Calculated properties

We ran PBEsol on the (010) orthorhombic NbTiHfN3 surface (Imm2) (film thickness 4.4 Å) and found that its mean density of states in a window of roughly ±0.2 eV centred on EF is 0.512 states/eV per atom.

We ran LDA on a Bi-on-Sn substitution in rhombohedral SnPbSTe (R3m) (on 1 of 7 sublattice sites) and found that its substitutional energy is 0.75 eV.

When the (110) antifluorite lithium selenide surface (Fm-3m) (film thickness 4.3 Å) is calculated with r2SCAN, the γ_surf is 0.47 J/m^2.

We ran r2SCAN on a neutral C monovacancy (site 1 of 8) in monoclinic SnSi7C8 (Cm) (32-atom simulation cell) (remark: doubtful: the cell, or its vacuum, may be too small for this result) and found that its average displacement of first-nearest-neighbor atoms away from the defect site is 0.172 Å and its largest atomic shift in the host crystal is 0.360 Å.

When cubic W3Fe (Fm-3m) is calculated with PBEsol, the length of lattice vector a is 6.160 Å, the crystallographic density Dx is 17.26 g/cc, the mean nearest-neighbour distance is 2.668 Å and the shortest interatomic distance is 2.668 Å.

When a neutral Te-on-As antisite (next to 6 Te) in As2Te3 (C2/m) (30-atom cell) is calculated with r2SCAN+rVV10 (remark: doubtful), the calculated ε(lowest unoccupied) − ε(highest occupied) is 0.000 eV.

When the (010) h-Al2Ti surface (film thickness 12.0 Å) is calculated with optB88-vdW, the calculated band-gap energy is 0.00 eV.

When rhombohedral YCl (yttrium monochloride) (R-3m) is calculated with r2SCAN+D3(BJ), the length of lattice vector a is 3.734 Å, the c is 27.79 Å, the crystallographic density Dx is 3.692 g/cc, the mean nearest-neighbour distance is 2.761 Å and the mean spacing of neighbouring layers is 9.264 Å.

When the neutral O self-interstitial in tetragonal Hf2GeSiO8 (I-4m2) (vs. pure elements, 48 atoms/cell) is calculated with MACE-MPA-0 (machine-learned potential), the ΔEf is 2.47 eV.

We ran r2SCAN+D3(BJ) on a Cl-on-Te substitution in trigonal PtSTe (P-3m1) (on 1 of 8 sublattice sites) and found that its mean density of states in a window of roughly ±0.4 eV centred on EF is 0.307 states/eV per atom.

When a 2D sheet of tetragonal YOI (yttrium oxyiodide) (P4/nmm) (2-layer) is calculated with PBEsol, the electron affinity χ is 2.86 eV.

We ran r2SCAN+rVV10 on tetragonal ZrHfSi2Se2 (P4mm) and found that its cell volume per atom is 18.5 Å³ per atom.

We ran PBE on monoclinic Ni3PtSi4 (Pm) and found that its calculated band-gap energy is 0.00 eV.

We ran PBEsol on CaCu5-type Co5Gd (remark: not the ground state) and found that its mean density of states in a window of roughly ±0.4 eV centred on EF is 1.485 states/eV per atom, its spin polarization near the Fermi level is -64.93 % and its maximum site-projected spin moment is 6.763 μ_B.

When the (110) cubic TiCo surface (Pm-3m) (film thickness 12.5 Å) is calculated with PBE (remark: doubtful: it includes the strain energy of another functional's geometry), the γ_surf is 1.66 J/m^2.

When a (010)-oriented surface of brookite (titanium dioxide) (film thickness 9.3 Å) is calculated with r2SCAN, the electron affinity χ is 5.29 eV. Measurements on TiO2 (phase not stated) find an electron affinity of 4.1 eV (from conduction band minimum versus vacuum).

When spinel iron chromite is calculated with r2SCAN+rVV10, the maximum site-projected spin moment is 3.220 μ_B.

We ran PET-OMat-S (machine-learned potential) on AgCuNiSn (Pmn21) and found that its modulus of rigidity (Hill average) is 20.50 GPa, its E_VRH is 57.94 GPa, its polycrystalline Poisson's ratio ν (Hill average) is 0.413, its polycrystalline longitudinal elastic wave velocity vl is 3.824 km/s, its polycrystalline transverse sound velocity is 1.473 km/s and its Debye characteristic temperature from elastic data is 200.2 K.

When the neutral C self-interstitial in tetragonal Si2CGe (P-4m2) (32-atom simulation cell) is calculated with PBE, the mean density of states in a window of roughly ±0.4 eV centred on EF is 0.195 states/eV per atom.

We ran PBE+D3(BJ) on a Sb-on-Se substitution (site 5 of 8) in trigonal Mo2WTaSe8 (P3m1) (on 1 of 24 sublattice sites) and found that its mean density of states in a window of roughly ±0.4 eV centred on EF is 0.220 states/eV per atom.

When a neutral Pt monovacancy in a sheet of PtHfSe2Te2 (36-atom simulation cell) is calculated with PBEsol (remark: doubtful), the mean density of states in a window of roughly ±0.4 eV centred on EF is 0.268 states/eV per atom.

When a (11-20)-oriented surface of trigonal AgInS2 (silver indium sulfide) (P3m1) (film thickness 8.2 Å) is calculated with LDA, the calculated smallest valence-to-conduction band gap at the same k-point is 0.785 eV. In the lab, bulk AgInS2 (chalcopyrite, I-42d) shows a band gap of 1.87 eV (direct).

We ran PBE on a neutral Al-on-P antisite in orthorhombic Al4PAs3 (Pmm2) (32-atom supercell at -2.4% equibiaxial strain parallel to (001), pure elements as reservoirs) (remark: doubtful: it includes the strain energy of another functional's geometry) and found that its ΔEf is 4.38 eV.

We ran PBE on orthorhombic TiHfLa2O7 (Imma) and found that its mixing energy relative to La2Ti2O7 and La2Hf2O7 in the Fd-3m structure is 3.378 meV atom⁻¹.